First-principles data

## amorphous SiO2 surface bearing 4.1 OH groups per nm², reaction [C2H2N3]* + Ru(tmm)(CO)3 → [C2H2N3]Ru(tmm)(CO)2* + CO (Ru(tmm)(CO)3 = tricarbonyl(trimethylenemethane)ruthenium) at a full inhibitor layer of 1,2,4-triazole (bound by triazole + OH* → C2H2N3* + H2O; 3.4 per nm²), less one molecule per cell,, slab cell with a surface area of 1.45 nm²
optB88-vdW//r2SCAN+rVV10 results
remark: not checked against measurements; from a constrained structure, not a true saddle; one patch of a glass that a learned potential made; the slab has a lower form
ΔETS (vs. separated reactants): 1.10 eV
Ea from the adsorbed state: 1.95 eV